Calculated properties

compound & space group & case & method & remark & result \\
\hline
amorphous multicomponent oxide with In, Ga and Zn cations in a mole ratio of 1:1:4 & - & O atom (bonded to 1 In and 3 Zn; 3.47 Å from the defect) at an O vacancy holding one H (charge -1; as H on metal; the missing O was bonded to 1 In and 3 Zn; nearest metals Ga at 1.5 Å, In at 1.8 Å, Zn at 2.5 Å, Zn at 2.6 Å and Zn at 3.3 Å) & r²SCAN & such values missed their lab check; a learned potential made the glass; metals trap two of the electrons, and in HSE06 such forms are almost never as stable as charge +1 & ¹⁷O quadrupolar coupling constant C_Q -1.80 MHz; EFG tensor asymmetry 0.41 \\
non-crystalline InGaZnO$_4$ carrying 6.9 OH per nm² of surface & - & surface Ga atom (bonded to 5 O; 4.4 Å below the adsorbate-free surface's top heavy atom) beside intact adsorbed TiCl4, surface coverage 0.86 nm⁻² & PBEsol ΔSCF on r²SCAN+rVV10 geometries & its lab check passed, but had no case like this; one small patch, and a learned potential made the glass; the surface is metastable, as it has a lower form; a bond of the surface opens & binding energy offset of the gallium 2p3/2 photoemission peak from the substrate's own peak 0.39 eV \\
anatase TiO$_2$:Pb,F (1 Pb replacing Ti, 2 F replacing O, 8-formula-unit cell) & - & relaxed to zero stress, lowest-energy configuration sampled & HSE06 on r²SCAN+rVV10 geometries & the same calculation in r2SCAN+rVV10 missed its lab check; these methods wrongly put other TiO2 phases below rutile & relative energy (rutile = 0) -167.3 meV per formula unit \\
copper & Fm-3m, no. 225 & Al solute atom at the (100) surface, unreconstructed vicinal (9 -1 1) surface, steps along [011], terrace width 11.4 Å, one Al per 7.6 Å of step length, Al substituting for a surface-layer Cu atom at the foot of the step & GGA-PBEsol & - & Δz above the unrelaxed step-edge atoms -1.60 angstrom; Δx from the unrelaxed step edge (+x towards the lower terrace) 1.38 angstrom; minimum Al-Cu distance 2.48 angstrom \\
Zr at the coincidence-type interphase boundary between (111)-oriented Cu and (0001)-oriented, Ta-terminated trigonal Ta$_2$N & - & A = 0.72 nm² per solute, coincidence lattice of 13:9 surface meshes, azimuthal rotation 13.9°, Ta$_2$N strained by -1.2% and -1.2% & r²SCAN & this method missed its lab check; an idealized interface, with no sites tried inside the Ta2N; the conductor would break within itself first & ΔW$_{sep}$ per solute atom (Rice-Wang), solute on the Ta$_2$N fracture surface, negative for embrittlement -0.19 eV; change in work of separation per unit area, solute on the Ta$_2$N fracture surface -0.04 J/m2 \\
wurtzite Ga0.75Sc0.25N with compensating vacancies on 2.08% of the cation sites and compensating vacancies on 2.08% of the N sites & - & stress-free, one quasi-random Ga35Sc12N47 cell & r²SCAN+rVV10 & not checked against measurements & √(C$_{33}$^D/ρ) 7.21 km/s \\
vacant O site in amorphous In–Ga–Zn oxide (In:Ga:Zn = 5:1:3) & - & N = 168 atoms, sample 1, E$_F$ − E$_{CBM}$ = 0, with respect to ½O$_2$ & HSE & a learned potential made the glass; not checked against measurements; a lower path may be missing & formation plus migration energy for long-range diffusion, from the lowest-energy site, charge state +2 2.62 eV \\
water attack facilitated by NH$_3$(aq) on the SiN_x model cluster Si(NHSiH$_3$)$_2$F-NHSiH$_3$ with rupture of the Si–N bond & - & associative pathway, 3 additional explicit waters, etchant concentration 1 mol/L & LC-ωPBE-D3(BJ)/SMD//B3LYP-D4 & this method missed its lab check & relative free energy of the product complex (PC) at 25 °C, with the sum of the isolated reactants set to zero -5.2 kJ mol⁻¹ \\
Si(100)-(2×1), with one OH and one H on each dimer, and every OH on the same side of the row & - & N atom (in N2, which has no bond to the surface; bonded to N; one of 2 alike) of reacted N2O (split into N2 (with no bond to the surface) and O (on Si)), coverage 0.85 per nm² & r²SCAN+rVV10 & other products may be lower & nitrogen–nitrogen bond length 1.09 angstrom; height above the topmost non-hydrogen atom of the adsorbate-free surface 2.2 angstrom \\
diffusion of the Mo self-interstitial along the (112)[1-10] symmetric tilt grain boundary in C11b MoSi2 & - & - & GGA-PBEsol & not checked against measurements; a path might leave an antisite behind & migration barrier along [11-1] 2.81 eV; lowest-direction migration energy relative to bulk 1.18 eV; migration barrier in the easiest direction minus the bulk's, plus the segregation energy -5.02 eV \\
gas-phase oxidative addition Ru(acac)2(CO) + HCl → RuH(acac)2Cl(CO) & - & acac: acetylacetonate & PBE0-D3(BJ)//ωB97X-D3(BJ) & the same calculation in ωB97M-V missed its lab check on activation energies & Δ‡H at 298 K (singlet PES, referenced to separated reactants) 45.8 kJ mol⁻¹ \\
the gas-phase protolysis RuCp2 + HI → RuCpI + CpH & - & - & transition-state theory with Eckart tunneling on ωB97M-V//ωB97X-D3(BJ) & this method missed its lab check on rates & log10 of the per-collision reaction probability at 100 °C in the high-pressure limit -21.2; log10 of the per-collision reaction probability at 200 °C in the high-pressure limit -17.4; log10 of the per-collision reaction probability at 300 °C in the high-pressure limit -14.9; log10 of the per-collision reaction probability at 400 °C in the high-pressure limit -13.2 \\
gaseous isopropoxodimethylgallium (GaMe2(OiPr)) & - & Ga atom (bonded to O and 2 C), isolated-molecule calculation & r²SCAN ΔSCF on r²SCAN+rVV10 geometries & its lab check passed, but lacked some of these elements & shift in gallium 2p3/2 core-electron binding energy (ΔCEBE) from Ga bonded to 3 C in the free Ga(CH₃)₃ molecule 0.14 eV; initial-state part of the Ga 2p3/2 shift (relative to Ga bonded to 3 C in gaseous GaMe3) 0.12 eV; final-state (screening) part of the Ga 2p3/2 shift (relative to Ga bonded to 3 C in gaseous GaMe3) 0.02 eV \\
3C-silicon carbide & F-43m, no. 216 & Sn incorporated on the C sublattice (Sn$_{\mathrm{C}}$), neutral, defect concentration 1 × 10²⁰ cm⁻³ & HSE06 (partly with r²SCAN force constants) + T-matrix and Boltzmann transport & the same calculation in r2SCAN missed its lab check; may not be converged in the phonon mesh & relative reduction in κ$_{ph}$ (300 K) 66 %; defect contribution to the thermal resistivity at 300 K 3.6 m K/kW \\
benzaldehyde adsorbed on bare Mo(110) & - & coverage 0.89 per nm², intact & r²SCAN+rVV10 & - & Bader charge on the adsorbate (net, positive for electron loss) -1.69 e; ΔΦ -0.62 eV \\
clean (0001) facet of Ru & - & isopropoxodimethylaluminium adsorbed on a full inhibitor layer of acetic acid (bound by AcOH → C2H3O2* + ½ H2; 7.6 per nm²), less one molecule per cell,, 1.57 nm² periodic slab model & transition-state theory on optB88-vdW//r²SCAN+rVV10 & not checked against measurements; the inhibitors move aside, over an unknown barrier; with estimated vibrations & Arrhenius activation energy for molecular desorption (250 °C) 0.94 eV; base-10 logarithm of the rate constant for desorption of the intact molecule in s⁻¹ at 150 °C 8.4; base-10 logarithm of the rate constant for desorption of the intact molecule in s⁻¹ at 250 °C 10.6; base-10 logarithm of the rate constant for desorption of the intact molecule in s⁻¹ at 350 °C 12.0 \\
the aqueous equilibrium [Sn(OH)4(H2O)2] + C2H8O7P2 ⇌ [Sn(C2H6O7P2)(OH)2(H2O)2] + 2 H2O & - & ligand, in any protonation state: 1-hydroxyethane-1,1-diphosphonate & ωB97M-V/SMD//B3LYP-D4 with no outer waters & not checked against measurements, and ωB97M-V/SMD's mean absolute error on binding constants is 8.1 log units & log10 equilibrium constant (25 °C) 15.1; standard reaction Gibbs energy at 25 °C -86.1 kJ mol⁻¹ \\
MgO & Fm-3m & P on O's site, in its lowest form at each charge & HSE & not checked against measurements & relaxation volume in charge state +1 with the Fermi level at the valence band maximum 18.8 Å³; relaxation volume in charge state +1 with the Fermi level at the conduction band minimum 29.1 Å³ \\
gas-phase dissociative electron attachment e⁻ + ZrF4(NHMe2) → ZrF4⁻ + HNMe2 & - & - & ωB97M-V//ωB97X-D3(BJ) & not checked against measurements & thermochemical threshold at 0 K 0.59 eV \\
SiOₓ glass (x = 1.5, simulated as Si$_{44}$O$_{66}$) & - & reaction Si-O + H2O → Si-OH + H-O of one molecule with one Si-O bond, one 1.64 Å bond taken as typical, in a 124° Si–O–Si linkage with 4 O on the attacked Si and 2 Si on the leaving-group O, on reaching the transition state & r²SCAN+rVV10 & the glass is a bond-switching model; the highest of 2 saddles; a higher saddle may lie on the way & imaginary frequency (rest of the glass fixed) 931 cm⁻¹; Si–O distance for the scissile bond (attacked to departing atom) 1.83 angstrom; Si–O_mol distance at the attacked Si 1.83 angstrom; separation of the migrating hydrogen from the molecule-derived oxygen 1.34 angstrom; internuclear distance r from the migrating H to the leaving-group O 1.14 angstrom \\
amorphous multicomponent oxide with In, Ga and Zn cations in a mole ratio of 1:2:1 & - & Zn atom (bonded to 4 O; 3.37 Å from the defect) at an O vacancy holding one H (charge +1; as H on metal; the missing O was bonded to 3 Ga; nearest metals Ga at 1.7 Å, Ga at 2.7 Å, Zn at 3.2 Å, Ga at 3.3 Å and Zn at 3.5 Å) & HSE06 on r²SCAN geometries & such values missed their lab check; a learned potential made the glass & ⁶⁷Zn C_Q -28.0 MHz \\
gaseous AsH2(NHtBu) & - & name: (tert-butylamino)arsine & binary-encounter-Bethe (BEB) theory on Hartree-Fock orbitals with an ωB97M-V threshold & not checked against measurements & electron collisional ionisation rate coefficient in a Maxwellian plasma with kT_e = 2 eV 5.3e-16 m³/s; electron collisional ionisation rate coefficient in a Maxwellian plasma with kT_e = 3 eV 3.9e-15 m³/s; electron collisional ionisation rate coefficient in a Maxwellian plasma with kT_e = 5 eV 2.4e-14 m³/s; electron collisional ionisation rate coefficient in a Maxwellian plasma with kT_e = 10 eV 1.2e-13 m³/s \\
gaseous GeI4 & - & name: germanium tetraiodide & binary-encounter-Bethe (BEB) theory on Hartree-Fock orbitals with an ωB97M-V threshold & not checked against measurements & electron collisional ionisation rate coefficient in a Maxwellian plasma with kT_e = 2 eV 1.2e-15 m³/s; electron collisional ionisation rate coefficient in a Maxwellian plasma with kT_e = 3 eV 8.9e-15 m³/s; electron collisional ionisation rate coefficient in a Maxwellian plasma with kT_e = 5 eV 5e-14 m³/s; electron collisional ionisation rate coefficient in a Maxwellian plasma with kT_e = 10 eV 2.1e-13 m³/s \\
sinoite (disilicon dinitride oxide) & - & defect pair of C incorporated on the N sublattice and C incorporated on the N sublattice (C$_{\mathrm{N}}$–C$_{\mathrm{N}}$), charge +1, spin 1/2, about C1 symmetry, nucleus: Si with 1 O at 1.59 Å, 1 N at 1.70 Å and 2 C at 1.82 to 1.84 Å, 1.82 Å from the atom with the most spin & HSE & this charge is never the stable one; the isotropic part lacks core polarization & ²⁹Si Fermi contact term 13.7 MHz; anisotropic HF interaction constant b for ²⁹Si (defined by A∥ = a + 2b) -1.51 MHz \\